[r2SCAN+rVV10] substrate-free Hf0.5Zr0.5O2 film 6 cation layers thick, cut parallel to the (-111) plane of the monoclinic P21/c crystal, alternating Hf and Zr layers, bare, 2 Sm and 1 V_O per 44 Å² cell with Sm substituted for Hf, dopants in the second cation layer (remark: not checked against measurements; includes a move of the O vacancy to the surface): mean effective co-ordination number of samarium = 7.2, average Sm–ligand distance in the first coordination shell = 2.341 Å, mean Bader charge qB of samarium = 2.14 e, smallest samarium–samarium spacing = 3.67 Å, minimum Sm–oxygen vacancy separation = 4.57 Å, mean bond-vector change far from the dopant atoms = 0.07 Å